compound; symmetry; system; functional; remark; result
diamond cubic Si; Fd-3m; Bi on Si's site next to Bi on Si's site, net spin 1 μB at charge +1 and 0 μB at charge 0; HSE06; "one charge is never the lowest (negative U); it has rearranged away from the named sites; the pair isn't bound at some charges; from an extrapolated curve; such values missed their lab check"; E(q = 0, Req of q = +1) − E(q = 0, Req of q = 0) 0.36 eV
β-Si3N4; P63/m; C on Si's site next to C on Si's site, net spin 1 μB at charge -1 and 0 μB at charge -2, in a metastable form at charge -2; r2SCAN; "one charge is never the lowest (negative U); such values missed their lab check"; "E(q = -1, Req of q = -2) − E(q = -1, Req of q = -1) 0.99 eV; electron–phonon coupling strength (Huang–Rhys factor) in charge state -1, from the geometry of charge state -2 16; effective phonon frequency ħΩ for charge state -1 in the -1/-2 configuration coordinate diagram 54 meV; E(q = -2, Req of q = -1) − E(q = -2, Req of q = -2) 0.69 eV; electron–phonon coupling strength (Huang–Rhys factor) in charge state -2, from the geometry of charge state -1 11; effective phonon frequency ħΩ for charge state -2 in the -1/-2 configuration coordinate diagram 53 meV"
antiferrodistortive STO; -; molybdenum dopant on a titanium site, spin-polarized, total moment 0 μB at charge state +2 and 1 μB at charge state +1; DD-r²SCAN; "depends on the cell's size; may include a distortion of the host itself; such values missed their lab check"; "E(q = +2, Req of q = +1) − E(q = +2, Req of q = +2) 0.99 eV; electron–phonon coupling strength (Huang–Rhys factor) in charge state +2, from the geometry of charge state +1 23; effective phonon frequency ħΩ for charge state +2 in the +2/+1 configuration coordinate diagram 35 meV; E(q = +1, Req of q = +2) − E(q = +1, Req of q = +1) 0.94 eV; electron–phonon coupling strength (Huang–Rhys factor) in charge state +1, from the geometry of charge state +2 21; effective phonon frequency ħΩ for charge state +1 in the +2/+1 configuration coordinate diagram 37 meV"
wurtzite ZnO; P63mc; N on O's site next to interstitial H, net spin 1 μB at charge +3 and 0 μB at charge +2; DD-r²SCAN; "one charge is never the lowest (negative U); the pair isn't bound at some charges; such values missed their lab check"; "E(q = +3, Req of q = +2) − E(q = +3, Req of q = +3) 1.20 eV; electron–phonon coupling strength (Huang–Rhys factor) in charge state +3, from the geometry of charge state +2 35; effective phonon frequency ħΩ for charge state +3 in the +3/+2 configuration coordinate diagram 31 meV; E(q = +2, Req of q = +3) − E(q = +2, Req of q = +2) 1.41 eV; electron–phonon coupling strength (Huang–Rhys factor) in charge state +2, from the geometry of charge state +3 40; effective phonon frequency ħΩ for charge state +2 in the +3/+2 configuration coordinate diagram 32 meV"
beta-Ga2O3; C2/m; Se on O's site, on the O site with 4 Ga neighbours at a mean 2.01 Å, net spin 1 μB at charge +5 and 0 μB at charge +4; DD-r²SCAN; "it has rearranged away from the named sites; one charge is never the lowest (negative U); an unsure charge correction; such values missed their lab check"; "E(q = +5, Req of q = +4) − E(q = +5, Req of q = +5) 1.28 eV; electron–phonon coupling strength (Huang–Rhys factor) in charge state +5, from the geometry of charge state +4 36; effective phonon frequency ħΩ for charge state +5 in the +5/+4 configuration coordinate diagram 30 meV; E(q = +4, Req of q = +5) − E(q = +4, Req of q = +4) 1.55 eV; electron–phonon coupling strength (Huang–Rhys factor) in charge state +4, from the geometry of charge state +5 41; effective phonon frequency ħΩ for charge state +4 in the +5/+4 configuration coordinate diagram 33 meV"
rhombohedral LaAlO3; R-3c; Cu on Al's site, net spin 1 μB at charge -1 and 0 μB at charge -2; DD-r²SCAN; such values missed their lab check; "E(q = -1, Req of q = -2) − E(q = -1, Req of q = -1) 1.23 eV; electron–phonon coupling strength (Huang–Rhys factor) in charge state -1, from the geometry of charge state -2 30; effective phonon frequency ħΩ for charge state -1 in the -1/-2 configuration coordinate diagram 35 meV; E(q = -2, Req of q = -1) − E(q = -2, Req of q = -2) 1.19 eV; electron–phonon coupling strength (Huang–Rhys factor) in charge state -2, from the geometry of charge state -1 30; effective phonon frequency ħΩ for charge state -2 in the -1/-2 configuration coordinate diagram 34 meV"
4H-SiC; P63mc; Cl on C's site next to vanadium (V, which isn't a vacancy) on Si's site, on the hexagonal site of C and the hexagonal site of Si, net spin 2 μB at charge 0 and 3 μB at charge -1, in a metastable form at charge 0; DD-r²SCAN; "the spin is unsure; depends on the cell's size; such values missed their lab check"; "E(q = 0, Req of q = -1) − E(q = 0, Req of q = 0) 0.54 eV; electron–phonon coupling strength (Huang–Rhys factor) in charge state 0, from the geometry of charge state -1 8.6; effective phonon frequency ħΩ for charge state 0 in the 0/-1 configuration coordinate diagram 57 meV; E(q = -1, Req of q = 0) − E(q = -1, Req of q = -1) 0.38 eV; electron–phonon coupling strength (Huang–Rhys factor) in charge state -1, from the geometry of charge state 0 5.9; effective phonon frequency ħΩ for charge state -1 in the 0/-1 configuration coordinate diagram 57 meV"
α-germanium; -; complex formed by nitrogen at a substitutional site and tin at a substitutional site, spin-polarized, total moment 0 μB at charge state +1 and 1 μB at charge state 0; HSE06; such values missed their lab check; "E(q = +1, Req of q = 0) − E(q = +1, Req of q = +1) 0.03 eV; electron–phonon coupling strength (Huang–Rhys factor) in charge state +1, from the geometry of charge state 0 1.8; effective phonon frequency ħΩ for charge state +1 in the +1/0 configuration coordinate diagram 18 meV; E(q = 0, Req of q = +1) − E(q = 0, Req of q = 0) 0.03 eV; electron–phonon coupling strength (Huang–Rhys factor) in charge state 0, from the geometry of charge state +1 1.8; effective phonon frequency ħΩ for charge state 0 in the +1/0 configuration coordinate diagram 18 meV"
HZO (HfZrO4); Pc; complex formed by an aluminum dopant on a zirconium site and the hydrogen interstitial, spin-polarized, total moment 1 μB at charge state +1 and 0 μB at charge state 0; HISS; "the same atoms are lower as another defect; from an extrapolated curve; such values missed their lab check"; "E(q = +1, Req of q = 0) − E(q = +1, Req of q = +1) 1.49 eV; electron–phonon coupling strength (Huang–Rhys factor) in charge state +1, from the geometry of charge state 0 41"
wurtzite GaN; P63mc; Sc on Ga's site next to interstitial F, net spin 1 μB at charge 0 and 0 μB at charge -1; HISS; "one charge is never the lowest (negative U); such values missed their lab check"; E(q = -1, Req of q = 0) − E(q = -1, Req of q = -1) 2.12 eV
2H-aluminum nitride; -; complex formed by an aluminum vacancy and a nitrogen vacancy, spin-polarized, total moment 0 μB at charge state +2 and 1 μB at charge state +1; r2SCAN; "the spin is unsure; may be a broken-symmetry spin state; such values missed their lab check"; "E(q = +2, Req of q = +1) − E(q = +2, Req of q = +2) 0.50 eV; electron–phonon coupling strength (Huang–Rhys factor) in charge state +2, from the geometry of charge state +1 7.7; effective phonon frequency ħΩ for charge state +2 in the +2/+1 configuration coordinate diagram 51 meV; E(q = +1, Req of q = +2) − E(q = +1, Req of q = +1) 0.54 eV; electron–phonon coupling strength (Huang–Rhys factor) in charge state +1, from the geometry of charge state +2 8.0; effective phonon frequency ħΩ for charge state +1 in the +2/+1 configuration coordinate diagram 55 meV"
α-quartz silica; P3221; complex formed by a hafnium dopant on a silicon site and the fluorine interstitial, spin-polarized, total moment 0 μB at charge state +1 and 1 μB at charge state 0, not the lowest-energy structure but a metastable one at charge state +1; HSE06; "the same atoms are lower as another defect; such values missed their lab check"; E(q = 0, Req of q = +1) − E(q = 0, Req of q = 0) 4.64 eV